Q: What does RPBE//r²SCAN+rVV10 give for the reaction SiMe3Cl → SiMe3* + Cl* (SiMe3Cl = chlorotrimethylsilane) on bare W(110) (1.13 nm² cell) (remark: not checked against measurements)?
A: The reaction energy to the adsorbed products relative to the separated reactants (annealed surface) is -0.59 eV.

Q: What does HSE06 give for W-site Ba in 2H-tungsten diselenide?
A: The highest stable defect charge state is 0.00 e and the minimum stable charge state is -2 e.